Simulation summary

Crystal & Symmetry & System & Functional & Remark & Result \\
\hline
Sc4Sn3Ge & Pmm2 & on the lattice of Sc4Ga3Ge & r2SCAN & - & average nearest-neighbor distance 2.730 angstrom; mean distance between the tin site and the 9 closest atoms 2.867 angstrom \\
CrMg6 & Fm-3m, cubic & - & revTPSS & not the ground state & volume per atom 23.0 Å³ per atom \\
La2Y2In2O & I4/mmm & - & HISS & - & elastic stiffness constant C33 111.0 GPa; elastic stiffness constant C44 34.01 GPa; Voigt-Reuss-Hill Poisson ratio ν_VRH 0.225; longitudinal wave velocity of the polycrystalline aggregate 4.505 km s⁻¹; shear sound speed (polycrystalline) 2.683 km s⁻¹; Θ_D (elastic) 293.0 K \\
Ni5TlP & P4/mmm, tetragonal & - & SevenNet-l3i5 (machine-learned potential) & - & volume per atom 12.8 Å³ per atom \\